Within r²SCAN, KRbCd2O3 (R-3m) (at 3 GPa) is found to have a computed bandgap of 0.0 eV. PtSTe (F-43m) was studied in r²SCAN, where its bulk modulus equals 51 GPa. HfZrSe2Te2 (P-3m1) (+3% biaxial strain in the (0001) plane, other dimensions held) was studied in rSCAN, where its near-Fermi-level density of states (DOS, window half-width ≈ 0.2 eV) equals 0.192 states/eV per atom. Within PBE+U, In3Mn2FeO9 (Cmc21) is found to have an enthalpy of formation of -1.9 eV per atom.